Computed values

## TiO<sub>2</sub> (space group Imma), vanadium dopant on a Ti site, (100)-oriented, in-plane biaxial strain of +3%, 1 of 10 sites doped
PBE0+D3(BJ) results
theoretical energy gap between occupied and unoccupied states: 3.366 eV
total magnetic moment per cell: 1 μB
max. atomic spin moment m<sub>s</sub>: 0.780 μB